Simulation summary

SrAl7 (Fm-3m) was studied in DFT (r2SCAN), where its reflectance (λ = 450 nm) equals 83 %, its reflectance (λ = 550 nm) equals 82 %, its reflectance (λ = 633 nm) equals 81 % and its reflectance (λ = 650 nm) equals 81 %.
Within DFT (r2SCAN), MoRu2 (C2/m) is found to have a reflectance (λ = 450 nm) of 65 %, a reflectance (λ = 550 nm) of 64 %, a reflectance (λ = 633 nm) of 65 % and a reflectance (λ = 650 nm) of 66 %.
Within DFT (r2SCAN), Ca2Pd4AlSn3 (P-4m2) is found to have a reflectance (λ = 450 nm) of 51 %, a reflectance (λ = 550 nm) of 69 %, a reflectance (λ = 633 nm) of 64 % and a reflectance (λ = 650 nm) of 65 %.
Within r²SCAN+rVV10, SrPtSb-type BaPtAs is found to have a reflectance (λ = 450 nm) of 37 %, a reflectance (λ = 550 nm) of 51 %, a reflectance (λ = 633 nm) of 58 % and a reflectance (λ = 650 nm) of 58 %.
Within DFT (r2SCAN), ScTiGa2 (P4/mmm) is found to have a reflectance (λ = 450 nm) of 47 %, a reflectance (λ = 550 nm) of 49 %, a reflectance (λ = 633 nm) of 50 % and a reflectance (λ = 650 nm) of 50 %.
Within DFT (r2SCAN), HfZr2As2 (P4/mbm) is found to have a reflectance (λ = 450 nm) of 44 %, a reflectance (λ = 550 nm) of 46 %, a reflectance (λ = 633 nm) of 49 % and a reflectance (λ = 650 nm) of 50 %.
Y6Si2BiSe3 (C2/m) was studied in r²SCAN+rVV10, where its reflectance (λ = 450 nm) equals 34 %, its reflectance (λ = 550 nm) equals 33 %, its reflectance (λ = 633 nm) equals 37 % and its reflectance (λ = 650 nm) equals 38 %.
YZn2Sn2 (Cmcm) was studied in DFT (r2SCAN), where its reflectance (λ = 450 nm) equals 66 %, its reflectance (λ = 550 nm) equals 63 %, its reflectance (λ = 633 nm) equals 62 % and its reflectance (λ = 650 nm) equals 62 %.
Within DFT (r2SCAN), BaCaAu2P2 (P-3m1) is found to have a reflectance (λ = 450 nm) of 40 %, a reflectance (λ = 550 nm) of 42 %, a reflectance (λ = 633 nm) of 39 % and a reflectance (λ = 650 nm) of 39 %.
Sc2Hf3N4 (P-3m1) was studied in DFT (r2SCAN), where its reflectance (λ = 450 nm) equals 28 %, its reflectance (λ = 550 nm) equals 40 %, its reflectance (λ = 633 nm) equals 43 % and its reflectance (λ = 650 nm) equals 45 %.
Within DFT (r2SCAN), YAu2Zn6 (P4/mmm) is found to have a reflectance (λ = 450 nm) of 61 %, a reflectance (λ = 550 nm) of 69 %, a reflectance (λ = 633 nm) of 68 % and a reflectance (λ = 650 nm) of 67 %.
Within DFT (r2SCAN), La3Pd2ZnIn3 (P-62m) is found to have a reflectance (λ = 450 nm) of 49 %, a reflectance (λ = 550 nm) of 57 %, a reflectance (λ = 633 nm) of 58 % and a reflectance (λ = 650 nm) of 59 %.
Within DFT (r2SCAN), Rh4AuIn5 (P4/mmm) is found to have a reflectance (λ = 450 nm) of 45 %, a reflectance (λ = 550 nm) of 51 %, a reflectance (λ = 633 nm) of 53 % and a reflectance (λ = 650 nm) of 53 %.
Within DFT (r2SCAN), ordered ScTe0.5Se0.5 (P63/mmc) is found to have a reflectance (λ = 450 nm) of 20 %, a reflectance (λ = 550 nm) of 41 %, a reflectance (λ = 633 nm) of 51 % and a reflectance (λ = 650 nm) of 52 %.
Within DFT (r2SCAN), Au4In2AlSn3 (P3m1) is found to have a reflectance (λ = 450 nm) of 73 %, a reflectance (λ = 550 nm) of 76 %, a reflectance (λ = 633 nm) of 75 % and a reflectance (λ = 650 nm) of 74 %.
Ru3ZnAl4 (P4/mmm) was studied in DFT (r2SCAN), where its reflectance (λ = 450 nm) equals 43 %, its reflectance (λ = 550 nm) equals 52 %, its reflectance (λ = 633 nm) equals 50 % and its reflectance (λ = 650 nm) equals 50 %.